## GaAs, (Sn_Ga + N_As) complex, charge 0, spin 1/2, about C3v symmetry, nucleus: Ga with 4 As at 2.46 Å, 10.39 Å from the atom with the most spin, mean of 3 alike
HSE results
remark: the isotropic part lacks core polarization
A_iso(⁶⁹Ga): 37.1 MHz
axial hyperfine coupling constant b of ⁶⁹Ga (with A∥ = a + 2b): 1.23 MHz

## GaN, (P_N + P_N) complex, charge +1, spin 1/2, about Cs symmetry, nucleus: Ga with 3 N at 1.92 to 1.93 Å and 1 P at 2.23 Å, 2.23 Å from the atom with the most spin, mean of 2 alike
HSE results
remark: this charge is never the stable one; the isotropic part lacks core polarization
A_iso(⁶⁹Ga): -27.6 MHz
axial hyperfine coupling constant b of ⁶⁹Ga (with A∥ = a + 2b): -1.25 MHz

## β-Ga2O3, (Ti_Ga + Ca_Ga) complex, charge +1, spin 1/2, on the Ga site with 6 O at a mean 2.00 Å and the Ga site with 6 O at a mean 2.00 Å, about C1 symmetry, nucleus: Ga with 6 O at 1.93 to 2.07 Å, 2.07 Å from the atom with the most spin
HSE results
remark: the isotropic part lacks core polarization
A_iso(⁶⁹Ga): -43.8 MHz
axial hyperfine coupling constant b of ⁶⁹Ga (with A∥ = a + 2b): -0.56 MHz